First-principles data

1. monoclinic ZrO₂, gallium atom occupying a zirconium lattice site complexed with a lanthanum atom occupying a zirconium lattice site, charge -1, spin 1/2, about C1 symmetry, nucleus: Zr with 7 O at 2.02 to 2.34 Å, 2.14 Å from the atom with the most spin: DD-PBE0 on HSE06 geometries (remark: this charge is never the stable one; the isotropic part lacks core polarization) axial hyperfine parameter b of ⁹¹Zr (defined by A∥ = a + 2b) -1.13 MHz